Calculated properties

InP [F-43m], Bi on P's site at the P core of the 30° Shockley partial, Burgers vector 1/6⟨112⟩, line along ⟨110⟩, glide plane (111), core structure: glide set, with its core atoms paired along the line, one defect per 16.7 Å of line | DFT-r2SCAN | distance from Bi to its nearest atom (in the bulk, charge 0): 2.80 Å | Löwdin charge of Bi (in the bulk, charge 0): -0.04 e | relaxation volume (in the bulk, charge 0): 20.3 Å³
W [Im-3m], Bi on W's site at the ⟨100⟩ edge dislocation, Burgers vector ⟨100⟩, line along ⟨011⟩, glide plane (011), one defect per 8.9 Å of line | DFT-PBEsol | distance from Bi to its nearest atom (in the bulk): 2.81 Å | Löwdin charge of Bi (in the bulk): 0.06 e